Computed values

r2SCAN + one-dimensional multiphonon theory with HSE06 coupling predicts that the (Al_Si–As_Si) defect complex in low quartz (SiO2) (M_tot = 1 μ_B at q = +1, M_tot = 0 μ_B at q = 0) (remark: from an extrapolated curve; such values missed their lab check badly, and real capture can be far faster) has a direct non-radiative multiphonon capture cross-section for holes at room temperature, defect initially in charge state 0 of 4.4e-17 cm². DFT-PBEsol gives germanium at the Σ5 (001) twist grain boundary in face-centered cubic iridium (one solute per 0.74 nm² of boundary area) (remark: only its sign in r2SCAN was checked against measurements) a Rice-Wang embrittlement energy per solute atom, signed negative for embrittlers and positive for cohesion enhancers, solute at its lowest-energy site on either fracture surface of -1.81 eV. harmonic transition-state theory on r2SCAN+rVV10//rev-vdW-DF2 predicts that the reaction CoCp(CO)2* → Co(cyclo[CCHCHCHCH])(CO)2* + H* on Si-terminated CoSi2(111) precovered with 2.0 (Cp) per nm² (1.49 nm² cell) (remark: the same calculation in rev-vdW-DF2 missed its lab check on clean surfaces' barriers; the layer rearranges into a higher form than its reference, and a lower one may exist; the search may have missed a lower arrangement of the layer; may be too fast, as any rise to the separated fragments isn't counted) has a log10 k_fwd (s⁻¹) at 200 °C of 1.6, a log10 k_fwd (s⁻¹) at 300 °C of 3.5, a log10 k_fwd (s⁻¹) at 400 °C of 4.9 and a log10 of the unblocked reaction probability per gas-surface encounter at 300 °C (no blocking by the layer) of -3.8. DFT-HSE06 gives Sn on Ga's site near the interface of amorphous HfO2 on amorphous InGa3Zn2O8 (0.4 Å into the amorphous InGa3Zn2O8 from interface 2, at a site bonded to 4 O) (remark: one site in one model; this method missed its lab check) an isotropic Sn-119 hyperfine coupling constant of the atom with the largest spin density, charge state 0 of -17926.2 MHz. transition-state theory on RPBE predicts that an individual zinc atom adsorbed on TiN(111) with a full oxygen adlayer continuing the nitrogen sublattice (remark: the same calculation in r2SCAN+rVV10 missed its lab check on barriers; the search for paths was incomplete; an idealized termination; the prefactor is assumed, and may be tenfold off; only a scale, as the barrier is under 3 kT) has a hop frequency per pathway in the easiest direction at 25 °C of 6e+12 s⁻¹, a hop frequency per pathway in the easiest direction at 100 °C of 7.5e+12 s⁻¹, a hop frequency per pathway in the easiest direction at 250 °C of 1.1e+13 s⁻¹ and a hop frequency per pathway in the easiest direction at 400 °C of 1.4e+13 s⁻¹. DFT-r2SCAN predicts that an O atom (bonded to 1 Ga and 2 Zn; 3.43 Å from the defect) at interstitial H (charge +1; as a hydroxyl; nearest metals Zn at 2.4 Å, Zn at 2.5 Å, Ga at 2.6 Å, Zn at 2.7 Å and Ga at 3.4 Å) in amorphous oxide of Ga and Zn in the atomic ratio 1:2 (remark: such values missed their lab check; a learned potential made the glass; includes a lasting rearrangement of the glass) has a NQCC C_Q for ¹⁷O of 5.52 MHz and an asymmetry η_Q of the quadrupole coupling tensor of 0.24. r2SCAN+rVV10 gives one Mn atom on free-standing intact monolayer h-BN under 2% biaxial tension (saddle-point geometry for through-sheet diffusion) a distance of the atom from the monolayer mid-plane of 0.54 Å, a Bader effective charge of Mn, positive for electron loss of 1.25 e, a local magnetic moment on the Mn atom from Hirshfeld partitioning of 3.89 Bohr magnetons, a N↑ − N↓ of 5 Bohr magnetons, a r_min(Mn–N) of 1.82 Å and a r_min(Mn–B) of 2.06 Å. binary-encounter-Bethe (BEB) theory on G0W0 levels//ωB97X-D3(BJ) predicts that gaseous (SiMeCl2)2 (name: 1,1,2,2-tetrachloro-1,2-dimethyldisilane) (remark: not checked against measurements) has an electron energy E_max at peak ionization cross section of 68 eV.